NiSi2 (Fm-3m), at 1.5 GPa / DFT-PBE (remark: without LO-TO splitting) / highest zone-center phonon: 318 cm-1
Sb₂Te₃, nanosheet, biaxial in-plane strain ε = +1.5% / DFT-PBEsol / lowest optical phonon at the zone centre (negative if imaginary): 47.71 cm⁻¹